First-principles data

[DFT-r2SCAN] Li₃PrS₃(112̄6) slab (R3̄, No. 148): surface energy = 0.51 J/m2
[Miller's rule for second-harmonic generation (r2SCAN's χ⁽²⁾, scaled to HSE06's gap)] ordered Hf₀.₈₇₅Ti₀.₁₂₅O₂ (P1, No. 1): phase-matched effective d at 1064 nm in the best direction = 1.93 pm/V
[DFT-r2SCAN] Y₂GeAs(101) slab (Cmcm, No. 63): surface energy = 0.85 J/m2
[DFT-r2SCAN] La5Hg2 (C2/c): phonon-limited resistivity at 300 K along the best direction = 301.76 μΩ cm
[r2SCANh] Sc2MoO6 (P321) (remark: without LO-TO splitting): top optical phonon = 836 cm-1
[r2SCAN, for the best-conducting or the mean polarisation] Ca₂Ni₇P₄ (Pmn2₁, No. 31) (remark: above a zero of ε1 at 1.35 eV that is too damped to count): energy of the lowest plasmon for the best-conducting or the mean polarisation = 18.91 eV
[DFT-r2SCAN] ordered Sc₀.₂₅Al₀.₇₅N(110) slab (I4̄2m, No. 121): surface energy = 2.09 J/m2
[r2SCAN with the coupling to phonons] YCoSi₂ (Cmcm, No. 63): Sommerfeld coefficient γ in r2SCAN, with any correction for spin-orbit coupling = 5.92 mJ/(mol K²)
[DFT-r2SCAN] La₂Cu₄Zn₅ (Fmmm, No. 69): resistivity at 300 K of a square wire 8 nm wide in r2SCAN, with any correction for spin-orbit coupling = 45.1 μΩ cm, Drude lifetime of the electrons at 300 K in r2SCAN, with any correction for spin-orbit coupling = 9.3 fs, phonon-limited resistivity at 77 K by Ziman's formula in r2SCAN, with any correction for spin-orbit coupling = 6.32 μΩ cm, plasma energy in r2SCAN, with any correction for spin-orbit coupling = 4.04 eV, rise of the phonon-limited resistivity with temperature at 300 K in r2SCAN, with any correction for spin-orbit coupling = 0.348 % per K, ratio of the highest to the lowest resistivity by direction = 1.48
[DFT-r2SCAN] Na₃SbO₄ (P2/c, No. 13): bulk modulus = 78 GPa
[DFT-r2SCAN] Sr2Cu2ZrS5 (C2/m): density = 4.44 g/cm³, energy above competing phases = -40 meV/atom, cohesive energy = 4.83 eV/atom
[DFT-r2SCAN] tetragonal SrWO₄: density = 6.33 g/cm³, energy above competing phases = -122 meV/atom, cohesive energy = 6.41 eV/atom; vs measured: density 6.372 g/cm³ (tetragonal, X-ray)
[DFT-HSE06] Y₃InO₆ (R3̄, No. 148): net moment = 0.00 μB/atom
[DFT-r2SCAN] rock-salt LaAs (Fm3̄m, No. 225): density = 5.96 g/cm³, energy above competing phases = -270 meV/atom, cohesive energy = 5.24 eV/atom; vs measured: cohesive energy 1039 kJ/mol, or 5.384 eV per atom (heats of formation)
[DFT-HSE06] Sc₂Sn₂O₇ (C2/m, No. 12): theoretical band gap = 4.63 eV
[G0W0 with the Wannier-Mott model (from r2SCAN)] BaSnS₂ (P2₁/c, No. 14) (remark: with the binding by the Wannier-Mott model): energy of the lowest direct exciton by G0W0 and the Bethe-Salpeter equation = 2.80 eV